DFT results

## K2Hf(BO3)2 (space group R-3m)
HSE06 results
calculated band gap: 5.8 eV

## ScCd3 (space group P63/mmc)
r2SCAN results
shear modulus: 29 GPa
Young's modulus: 77 GPa

## calcite-type ScBO3
HSE06 with spin-orbit coupling where it matters, at 300 K results
density-of-states mass of the electrons in HSE06: 2.95 mₑ

## Y16Al15VO48 (space group P-1)
r²SCAN0 results
remark: the magnetic order is undecided
net magnetic moment: 0.0 μB per atom